| Formula | System | Method | Remark | Standard deviation over atoms of the initial-state Hf 4f shift [eV] |
|---|---|---|---|---|
| monoclinic HfO2(010) between W(110) electrodes | mean line of the regular Hf atoms 3 to 5.5 Å from the metal in the monoclinic HfO2(010) in a stack | PBEsol on r2SCAN geometries | one small model of the interface; the frozen core made Hf's shifts 21% too large in test molecules | 0.19 |